Calculated properties

According to DFT-r2SCAN, CaTaRh₂ (space group P4/mmm) has a states at the Fermi level per eV per atom of its element (Ca 3d) of 0.43, a states at the Fermi level per eV per atom of its element (Ta 5d) of 0.88 and a states at the Fermi level per eV per atom of its element (Rh 4d) of 0.46.